Simulation summary

Ca3Ga4Rh2 (C2/m)
functional: DFT (r2SCAN)
ε2 at 3 eV excluding the intraband (Drude) term: 8.0
ε2 at 5 eV excluding the intraband (Drude) term: 5.2

CoPdTiZr (P4mm)
functional: DFT (r2SCAN)
Zr-4d N(EF) per eV per Zr atom: 0.90
Ti-3d N(EF) per eV per Ti atom: 0.56
Co-3d N(EF) per eV per Co atom: 0.23
Pd-4d N(EF) per eV per Pd atom: 0.20

GaPt3Rh (Cmcm)
functional: DFT (r2SCAN)
Rh 4d PDOS per atom integrated over occupied states: 8.3
rhodium 4d band centre (filled states only, Fermi level at zero): -2.61 eV
Pt 5d PDOS per atom integrated over occupied states: 8.9
platinum 5d band centre (filled states only, Fermi level at zero): -3.63 eV
Ga 4s PDOS per atom integrated over occupied states: 1.2
gallium 4s band centre (filled states only, Fermi level at zero): -7.71 eV

LaMgZr2 (P4mm)
functional: DFT (r2SCAN)
ε2 at 3 eV excluding the intraband (Drude) term: 12
ε2 at 5 eV excluding the intraband (Drude) term: 4.9

CaP3Pd4 (P4/mmm)
functional: DFT (r2SCAN)
colour parameter L*: 68
a* coordinate in CIELAB color space: 7
b*: 8
colour coordinate C* (CIELAB): 11

Ag2Cd2Cl7Rb (I4/mmm)
functional: r²SCAN + SOC
spin-orbit-induced spin splitting in the valence band: 0.00 meV
spin-splitting parameter α of the valence band: 0.00 eV Å
conduction band spin-splitting energy: 0.00 meV
conduction-band spin-splitting constant α: 0.00 eV Å

MgRu4Ta3 (I4/mmm)
functional: DFT (r2SCAN)
ρλ along the worst axis: 32.5 ×10⁻¹⁶ Ω m²

BaO6Sr2Te (R-3)
functional: DFT (r2SCAN)
electric field gradient (EFG) Vzz at barium nuclei: 11.5 ×10²¹ V/m²
(Vxx − Vyy)/Vzz at the Ba site: 0.00
magnitude of CQ(Ba): 65.8 MHz
position of the highest-frequency peak in the barium NQR spectrum: 32.9 MHz
electric field gradient (EFG) Vzz at strontium nuclei: 6.29 ×10²¹ V/m²
(Vxx − Vyy)/Vzz at the Sr site: 0.00

La5OP4 (I4)
functional: r²SCAN+rVV10
Fermi-level density of states: 0.23 per eV per atom

Mg6NiCu (Amm2)
functional: DFT (r2SCAN)
plasma energy: 6.13 eV
Fermi-surface rms average of vF: 8.63 ×10⁵ m/s
ρ0λ product: 11.7 ×10⁻¹⁶ Ω m²
ħω_p,min: 5.63 eV
ωp,max: 6.58 eV
resistivity scaling figure of merit ρλ for the best axis: 10.3 ×10⁻¹⁶ Ω m²

La2NRu2Sn2 (C2/m)
functional: DFT (r2SCAN)
colour parameter L*: 74
a* coordinate in CIELAB color space: -1
b*: -1
colour coordinate C* (CIELAB): 1

Ca2GeNi (R3m)
functional: r²SCAN+rVV10
ratio of absorption cross-section to particle volume for a small sphere suspended in water at wavelengths of 400 to 700 nm: 42 μm²/μm³
ratio of absorption cross-section to particle volume for a small sphere suspended in water at wavelengths of 700 to 1350 nm: 8.6 μm²/μm³

ScMgNiRh (F-43m)
functional: DFT (r2SCAN)
average Bader charge of Sc: 1.53 e
average Bader charge of Mg: 1.56 e
average Bader charge of Ni: -1.16 e
average Bader charge of Rh: -1.94 e

IrLa2Pd (P21/m)
functional: DFT (r2SCAN)
ρλ along the worst axis: 20.2 ×10⁻¹⁶ Ω m²

C2H2KN9 (P21/c)
functional: r²SCAN+rVV10
K 3p PDOS per atom integrated over occupied states: 6.0
K 3p-band center vs. VBM (occupied states): -11.83 eV
C 2p PDOS per atom integrated over occupied states: 1.9
C 2p-band center vs. VBM (occupied states): -6.14 eV
N 2p PDOS per atom integrated over occupied states: 3.2
N 2p-band center vs. VBM (occupied states): -4.24 eV

Ba3Ca4Mg (P4/mmm)
functional: DFT (r2SCAN)
plasma energy: 2.26 eV
Fermi-surface rms average of vF: 3.48 ×10⁵ m/s
ρ0λ product: 38.0 ×10⁻¹⁶ Ω m²
ħω_p,min: 0.36 eV
ωp,max: 2.75 eV
resistivity scaling figure of merit ρλ for the best axis: 25.7 ×10⁻¹⁶ Ω m²